DFT results

[TASK] N on Si's site near the interface of SiO2 on Si0.75Ge0.25(001) strained to Si, 8.1 Å into the Si0.75Ge0.25 from interface 1 (remark: one site in one model; shallow levels aren't counted): equilibrium charge state with EF = E_VBM of Si0.75Ge0.25 = 0.00 e, thermodynamically stable charge state at EF = E_CBM in Si0.75Ge0.25 = -1 e